First-principles data

compound	symmetry	theory	ΔH_f [eV/atom]	expt.
BaIrPtGe2	P4/nmm	r2SCAN meta-GGA	-0.72	-
Li₃NiCu₅Ge₃	No. 156	r2SCAN meta-GGA	-0.19	-
ZnMn4Fe2O7	C2	r2SCAN+U	-1.75	-
NaCo₃O₆	No. 63	r2SCAN+U	-1.20	-
MnZrBr₆	No. 163	r2SCAN+U+rVV10	-1.47	-
WMn₄SiB₂	No. 140	r2SCAN meta-GGA	-0.26	-
SrAuF	No. 129	r2SCAN meta-GGA	-2.43	-
SrPtGe₂Sb	No. 107	r2SCAN meta-GGA	-0.65	-
Ca4Fe2O7	C2/m	r2SCAN+U	-2.65	-
TiTaO₄	No. 5	r2SCAN+U	-3.21	-
NaCl-type ErS	-	DFT (PBEsol)	-2.09	-
K₂CoPdF₆	No. 225	r2SCAN+U	-2.41	-
Li4CoPtO6	C2	r2SCAN+U	-1.62	-
LiCeNi	No. 62	r2SCAN meta-GGA	-0.09	-
metavariscite AlPO₄·2H₂O	-	r2SCAN+rVV10	-2.01	AlPO4(H2O)2 (orthorhombic, Pbca): formation enthalpy -2353 kJ/mol, or -2.032 eV/atom (298.15 K)
Cs3Au3P2	Cmcm	r2SCAN+rVV10	-0.58	-
Mn₂Ni₄GaGe	No. 166	r2SCAN meta-GGA	-0.34	-
Rb₃AgI₄	No. 114	r2SCAN+rVV10	-1.34	-
α-AgVO₃	No. 15	r2SCAN+rVV10	-1.79	-
HfCrGe	I4/mmm	r2SCAN meta-GGA	-0.52	-
Tl₄SnSe₃S	No. 9	r2SCAN+rVV10	-0.48	-
SbSCl₇	No. 2	r2SCAN+D4	-0.64	-
CsKSnI	F-43m	r2SCAN+rVV10	-0.99	-
ErAuIn	No. 189	r2SCAN meta-GGA	-0.86	-